r²SCAN run on intermetallic BaSrCa2Au4 [R-3m, rhombohedral] (remark: metallic, and in good metals electrons carry most of the heat) finished: Pugh's ratio B/G = 2.33, compressional wave velocity = 2.56 km/s, shear sound velocity = 1.34 km/s, average elastic wave velocity vm = 1.50 km/s, θD = 146 K, glass limit of κ_lat = 0.31 W/m·K